According to GGA-PBEsol, a neutral Cd-site vacancy (V_{Cd}) (site 2 of 2) in monoclinic ordered Mg0.375Cd0.25Zn0.375O in Pm, monoclinic (32-atom host supercell) has a cell spin magnetic moment of 2 μ_B and a largest atomic spin magnetic moment of 0.435 μ_B.
At the r²SCAN level, the (110) surface of Co4AgAl5 in P4/mmm (6.0 Å film) shows a specific surface energy of 2.1 J m-2.